First-principles data

GaBNAs (space group Pmc21) by LDA → energy of formation -0.33 eV per atom
Mg2ZnS3 (space group P-3m1) by AM05 → volume 17.1 Å³ per atom
SrPtZn (space group P-6m2) by PET-OMAD-S (machine-learned potential) (remark: without LO-TO splitting) → top optical phonon 207 cm⁻¹
CsAgPo (space group P4/nmm), +3% biaxial strain in the (001) plane by LDA (VWN) → calculated band gap 0.27 eV